First-principles data

| formula | functional | remark | result |
|---|---|---|---|
| the gas-phase ligand exchange MoI4 + AlH3 → MoHI3 + AlH2I | PW6B95-D3(BJ)//ωB97X-D3(BJ) | not checked against measurements | ΔrH(298 K) -13.7 kJ mol⁻¹ |
| the gas-phase reaction MoO2F2 → MoOF2 + O | rev-vdW-DF2//PBE0-D3(BJ) | not checked against measurements | ΔrH(298 K) 698.5 kJ mol⁻¹ |
| the gas-phase reaction CH3CCC(CH3)O → CH3C(O)CCCH2 + H | rev-vdW-DF2//PBE0-D3(BJ) | not checked against measurements | ΔrH(298 K) 359.3 kJ mol⁻¹ |
| gas-phase reaction Ti(OEt)4 + H2O → Ti(OH)(OEt)3 + EtOH | PBE0-D3(BJ) | not checked against measurements | ΔH_rxn at 298 K 11.6 kJ mol⁻¹; reaction entropy ΔSr (298 K, 1 bar) 17 J/(mol K) |